ZnBeTe2 (P-4m2) was studied in r2SCAN+rVV10, where its highest phonon frequency equals 484 cm-1, its highest longitudinal phonon frequency at gamma equals 484 cm-1, its mean phonon frequency equals 199 cm-1, its Debye temperature of the mean phonon frequency equals 383 K, its widest phonon gap equals 152 cm-1 and its zero point energy equals 37.1 meV/atom.

Sr2GeO4 (Pna2_1, no. 33) was studied in r²SCAN, where its highest phonon frequency equals 819 cm-1, its highest longitudinal phonon frequency at gamma equals 819 cm-1, its mean phonon frequency equals 314 cm-1, its Debye temperature of the mean phonon frequency equals 602 K, its widest phonon gap equals 227 cm-1 and its zero point energy equals 58.3 meV/atom.